DFT results

compound, space group, system, theory, result, expt.
B1 lead selenide, -, uniaxially strained by +1.6% along [110], mBJ, theoretical minimum direct energy gap 0.857 eV, "unstrained PbSe (rocksalt, Fm-3m): smallest direct gap 0.29 eV (300 K, direct)"
Al2 La1 O6 Y1, R32, uniaxially strained by +1% along [0001], r²SCAN, atomic volume 10.6 Å³/atom, -